Calculated properties

In2Pt2Sr (P21/m, no. 11), La incorporated on the Sr sublattice, doped with 12.5% lanthanum by r²SCAN+D3(BJ)-ATM => D(E) averaged from about 0.4 eV below to about 0.4 eV above E_F 0.463 states/eV per atom
VHf2N3 (P-3m1, no. 164), Ta incorporated on the vanadium sublattice, sublattice concentration 1/4 by MS-PBEl (remark: doubtful) => D(E) averaged from about 0.4 eV below to about 0.4 eV above E_F 0.430 states/eV per atom
Ba2Cu2O3, (100) film, about 13 Å thick (on the ordered crystal's own axes), with Ca for the outermost Ba by HISS => calculated band gap 3.58 eV
AlSiCN (P3m1) by HSE06 => calculated band gap 4.42 eV
arsenic(III) selenide (P-3m1, no. 164) by GLLB-SC => conduction-band effective mass 0.15 m₀; vs observed: As2Se3 (phase not stated): electron mass = 0.36 m_e
WTa2Si2 (P4/mbm, no. 127), neutral Ta-on-W antisite, supercell of 30 atoms by r²SCAN => mean outward relaxation of the nearest neighbours around the defect 0.030 angstrom, maximum host-atom displacement Δr_max 0.030 angstrom
Co3Pt3Ni2 (Immm), (010) surface, 9.3 Å film by HSE06 => calculated band gap 0.00 eV
Ga2In2Te3S (Fmm2, no. 42) by PBEsol => average volume per atom 27.1 Å³/atom
Bi2GaIn, thin (110)-oriented layer, ~13 Å thick, indexed on the ordered crystal's axes, outermost Bi replaced by P by PBEsol (remark: doubtful) => D(E) averaged from about 0.2 eV below to about 0.2 eV above E_F 0.414 states/eV per atom
IrMo3 (Pm-3n, no. 223) by MS-PBEl => D(E) averaged from about 0.4 eV below to about 0.4 eV above E_F 1.066 states/eV per atom
Cu2Sr3Ba (C2/m, no. 12) by PET-OMat-S (machine-learned potential) => G_H 9.67 GPa, Young's modulus (Voigt–Reuss–Hill average) 23.90 GPa, polycrystalline Poisson's ratio ν (Hill average) 0.235, aggregate compressional wave velocity V_P 2.739 km/s, transverse wave speed c_T in a polycrystalline solid 1.611 km/s, Debye temperature from elastic constants 156.5 K
Ni2Pt4Co3, thin (100)-oriented layer, ~8 Å thick, indexed on the ordered crystal's axes, outermost Pt replaced by Cu by HSE06 => D(E) averaged from about 0.2 eV below to about 0.2 eV above E_F 0.339 states/eV per atom, electron spin polarization in an energy window around E_F -22.51 %, maximum local spin moment 2.300 μ_B
Ag2SbF8 (C2/m, no. 12) by HSE06 (remark: doubtful: it includes the strain energy of another functional's geometry) => formation enthalpy -1.79 eV per atom
GaInS2 (P21/m, no. 11), (010) facet, 11.0-Å-thick slab by HSE06 => specific surface energy 0.23 J m-2
Cd2BaLi2Ge2 (R-3m, no. 166), (10-11) facet, 7.8-Å-thick slab by r²SCAN => electron affinity (EA) 3.19 eV
Zn3NiPt (C2/c, no. 15) by PBEsol => average volume per atom 13.0 Å³/atom
kotulskite (palladium monotelluride), Br incorporated on the Te sublattice, sublattice concentration 1/16 by PBEsol => ΔE_sub 0.32 eV
GaInNAs (Pmm2, no. 25), neutral Ga-site vacancy, 32-site supercell, all Δμ = 0 relative to the elemental phases by HSE06 (remark: doubtful: it includes the strain energy of another functional's geometry) => E_form 2.00 eV
HgZn4Se2S2Te (Pm) by HSE06 => calculated band gap 0.27 eV
Cu2PuSi2 (I4/mmm, no. 139), (100) facet, 5.9-Å-thick slab by PBEsol (remark: not the ground state) => avg. NN distance r_NN 2.462 angstrom, separation of the film's two opposite outermost atomic planes 4.089 angstrom, shortest interatomic distance 2.314 angstrom
Sn2NiSrGe (I4mm, no. 107), neutral Ni-on-Ge antisite, 25-site supercell, all Δμ = 0 relative to the elemental phases by AM05 (remark: doubtful: it includes the strain energy of another functional's geometry) => E_form 1.54 eV
MnMo5Nb6 (Immm, no. 71), neutral Mo-site vacancy (site 3 of 3), supercell of 24 atoms by PBEsol => D(E) averaged from about 0.4 eV below to about 0.4 eV above E_F 0.777 states/eV per atom
La2Rh (R-3m), (11-20) surface, 8.5 Å film by r²SCAN => specific surface energy 0.93 J m-2
Nb2TiSnS8, nanosheet by TM => D(E) averaged from about 0.4 eV below to about 0.4 eV above E_F 0.380 states/eV per atom
FeAs2O (Pmc21, no. 26), neutral Cu in an interstitial position, supercell of 32 atoms by GAM => calculated energy gap between occupied and unoccupied states 0.000 eV
FeMnS3 (P21/m, no. 11) by r²SCAN (remark: doubtful) => formation enthalpy -0.64 eV per atom
Sn6Au3NiPd2 (C2/m, no. 12), (110) facet, 12.1-Å-thick slab by PBEsol => work function 4.44 eV
Zr6N5O (C2/m, no. 12), (010) facet, 4.8-Å-thick slab by PBEsol => work function 3.54 eV
InAlBSb3 (Imm2), neutral In vacancy, 30-atom cell, from the pure elements by optB88-vdW (remark: doubtful: it includes the strain energy of another functional's geometry) => E_form 0.08 eV
Cu2BaSb2Se6 (P-1, no. 2), neutral Cu-site vacancy, 33-site supercell, all Δμ = 0 relative to the elemental phases by PBEsol => E_form 0.35 eV
TiHfN2 (R-3m, no. 166), (11-20) facet, 7.7-Å-thick slab by r²SCAN+SOC => work function 3.09 eV
AlIn3N4 (P3m1, no. 156), Sn incorporated on the In sublattice (site 1 of 6), sublattice concentration 1/18 by PBEsol => calculated energy gap between occupied and unoccupied states 0.000 eV